{"formula": "SrMg2N2", "sg": "P-3m1", "case": "+1.5% uniaxial strain along [1-100], other dimensions held", "xc": "r²SCAN", "mean nearest-neighbor separation [angstrom]": 2.286, "shortest N–X distance (X in the first shell) [angstrom]": 2.170, "d_max from N to its first coordination shell [angstrom]": 2.212}